Computed values

[r2SCAN] BaY3Ru in Pmma, (001) surface, 19.9 Å film: mean distance to the nearest neighbour = 2.948 Å, distance between the film's outermost nuclei = 18.62 Å, shortest distance between two atoms = 2.657 Å
[r2SCAN] (10-10)-oriented hexagonal Au1 Ca6 Sb2 surface in P-62m, #189, 14.2 Å thick: mean distance to the nearest neighbour = 3.131 Å, distance between the film's outermost nuclei = 12.48 Å, shortest distance between two atoms = 3.046 Å
[PBEsol] Ag1 Ga1 Sc1, (100) slab, ~9 Å thick ({11-20} of the parent hexagonal lattice), outermost Ag replaced by Pd: mean distance to the nearest neighbour = 2.641 Å, height between the outermost atoms = 6.922 Å, distance from a replaced site to the nearest atom of the rest of the film = 2.470 Å
[r2SCAN] (101)-oriented tetragonal Sc4 Sr1 Zn5 surface in P4/mmm, #123, 10.0 Å thick: mean distance to the nearest neighbour = 2.853 Å, distance between the film's outermost nuclei = 9.370 Å, shortest distance between two atoms = 2.740 Å
[r2SCAN] (100)-oriented tetragonal Ca1 Ni1 O3 surface in I4/mcm, #140, 5.0 Å thick: mean distance to the nearest neighbour = 1.914 Å, distance between the film's outermost nuclei = 4.399 Å, shortest distance between two atoms = 1.740 Å
[PBEsol] NbO, (110) film, about 10 Å thick, with W for the outermost Nb: mean distance to the nearest neighbour = 1.992 Å, height between the outermost atoms = 8.549 Å, distance from a replaced site to the nearest atom of the rest of the film = 1.940 Å
[r2SCAN] (10-10)-oriented rhombohedral Hf1 Mg1 Sc2 surface in R-3m, #166, 9.2 Å thick: mean distance to the nearest neighbour = 3.051 Å, distance between the film's outermost nuclei = 8.811 Å, shortest distance between two atoms = 2.898 Å
[PBEsol] MnCoSn4 in I422, (100) surface, 12.9 Å film: mean distance to the nearest neighbour = 2.632 Å, distance between the film's outermost nuclei = 11.97 Å, shortest distance between two atoms = 2.559 Å